DFT results

Within scalar-relativistic CCSD(T), an isolated pair of neutral Sc and Pb atoms (lowest electronic state found, head-on collision, by centre-of-mass energy) (remark: not checked against measurements) is found to have a distance of closest approach r0 at E = 300 eV of 0.895 Å, a distance of closest approach r0 at E = 1000 eV of 0.650 Å and a distance of closest approach r0 at E = 3000 eV of 0.4593 Å.
Within r2SCAN+rVV10, a vacuum-separated Hf0.5Zr0.5O2 (001) slab containing 4 cation planes and constructed from the non-centrosymmetric orthorhombic structure (space group Pca2_1) ([001] polar axis, Hf and Zr on alternating atomic planes, adsorption of 2 H2O per face plus transfer of 1 H⁺ from the positive to the negative face in each 26 Å² cell) (remark: not checked against measurements; rough, as the bare film leaves this phase) is found to have a cumulative H2O adsorption energy per cell on the initially bare film (negative if energetically favoured) of -6.556 eV.
the reaction in water in which HF and H3O⁺ jointly split the Ti–N bond of a Ti(OH)3-NHTi(OH)3 cluster mimicking an oxidized titanium nitride surface (1 M pre-complexed etchant, +3 explicit H2O, new metal-ligand bond forms first) was studied in PBE0-D3(BJ)/SMD//B3LYP-D4 (remark: this method missed its lab check; the change with temperature is unreliable; the metal has fewer neighbors than in many solids, so may react far more easily than its film; the metal may hold too few waters; ωB97M-V's barriers on metals are below measured ones; forms with a further bridge, which can be much lower, were left out), where its common logarithm of the transition-state theory (TST) rate per bond per second with 1 molar pre-associated etchant at 80 °C equals 10.0.
The etch step HCl(g) → Cl (on 3 Ag) + H (on 3 Ag) (HCl breaking its H-Cl bond) on clean Ag(111) surface (periodic surface cell, 1.15 nm² in area) was studied in r2SCAN+rVV10, where its Bader charge on the reacting Cl atom in the transition state equals -0.47 e and its Bader charge on the reacting H atom in the transition state equals 0.08 e.
Within optB88-vdW//rev-vdW-DF2, SiH4* dissociation to SiH3* + H* at the (10-15) surface of ruthenium (remark: the same calculation in rev-vdW-DF2 missed its lab check; it probably has a faster way to split; no saddle, as the path falls straight to the products; a reactant or product has no intact minimum) is found to have an energy of the highest point on the proposed path relative to the gas-phase reactant of -2.51 eV.
Within rev-vdW-DF2, V on Pt(111) in pseudomorphic registry (remark: the same calculation in r2SCAN+rVV10 missed its lab check on wetting) is found to have an incremental formation energy per atom of layer 1 vs. unstrained bulk metal (negative values indicate wetting) of 0.01 eV, a layer-resolved formation energy per atom, ML 2, relative to unstrained bulk metal of -0.20 eV, a layer-resolved formation energy per atom, ML 3, relative to unstrained bulk metal of 0.07 eV, a change in surface energy on adding the first monolayer, relative to the bulk metal of 0.03 J/m² and a subsurface burial energy of the first monolayer, per atom (negative if burial is favored) of -1.47 eV.
The etch step (*N)3Si(NH2) + HCl(g) → (*N)3SiCl + NH3(g) (HCl replacing NH2) on amorphous Si3N4 with 4.3 NH2 and 4.3 NH per nm² (at the Si that starts bonded to N at 1.72, N at 1.75, N at 1.77 and N at 1.77 Å, whose 1.72 Å bond breaks, 1.16 nm² cell) was studied in HSE06-D3(BJ)//r2SCAN+rVV10 (remark: its edge-sharing tetrahedra may be unusually reactive; one patch of a glass that a learned potential made; one site of one small amorphous model; the surface is metastable, as it has a lower form), where its calculated E_LUMO − E_HOMO of the reacted thin slab (surface states counted, any gas product removed) equals 4.55 eV, its highest occupied energy level of the slab relative to vacuum after the reaction step and removal of any gaseous product equals -5.47 eV and its lowest unoccupied eigenvalue of the reacted slab, referenced to the vacuum level, with no gas-phase products present equals -0.92 eV.
A germanium–oxygen divacancy in rutile GeO2 (P4_2/mnm, #136) (charge -1, spin 1/2, about Cs symmetry, nucleus: Ge with 6 O at 1.87 to 1.90 Å, 1.9 Å from the atom with the most spin) was studied in DD-PBE0 on HSE06 geometries, where its nuclear quadrupole coupling constant CQ of ⁷³Ge equals 13.5 MHz and its spin density integrated over the atom's Voronoi cell equals -0.008 electrons.
Within optB88-vdW//PBE0-D3(BJ), the gas-phase reaction TaBr5 → TaBr4 + Br (remark: not checked against measurements) is found to have a reaction enthalpy ΔrH at T = 298 K of 295.0 kJ/mol.
Within CCSD(T)//ωB97X-D3(BJ), the splitting of a free LaF2 molecule into neutral LaF and F fragments (remark: not checked against measurements) is found to have a dissociation energy at 0 K of 6.56 eV.
Within DFT (LDA), wurtzite AlN containing 8.33 at.% gadolinium relative to total cations ((0001) film, +1% biaxial strain, Al44Gd4N48 SQS cell, homogeneous polarization switching via the h-BN-like structure) (remark: not checked against measurements) is found to have a ΔEsw (switching barrier) of 320.1 meV per formula unit and an energy difference between the reversed and initial states at fixed dopant positions of 0.6 meV per formula unit.
The jump of one solute Si atom into a neighboring Ta vacancy in Ta (Im-3m) (2.86 Å jump with fractional vector 0.5, 0.5, 0.5) was studied in PBEsol + a wind-force scattering model (remark: the same calculation in r2SCAN missed its lab check; its sign is often wrong in transition metals), where its electromigration wind-force coefficient K, Z*_wind × ρ, with j parallel to the jump vector (negative = force in the direction of electron flow) equals 103 μΩ-cm.